r2SCAN+rVV10 run on H-covered Si₀.₅Ge₀.₅(100) surface (2×1, 1 H on each dimer atom), etch step (*Ge)Si(OH)3 + H2O(g) → *GeH + Si(OH)4(g) (H2O breaking the last Si-Ge back bond; once the site has reacted with 2 H2O), initial coordination shell of the reacting Si: 3 O at 1.63, 1.64 and 1.64 Å plus 1 Ge at 2.39 Å, scissile bond 2.39 Å, supercell area 1.22 nm² (remark: may include the relief of strain in an etched pit; one random arrangement of the alloy) finished: interatomic distance between the newly bonded Ge and H atoms in the product = 1.53 Å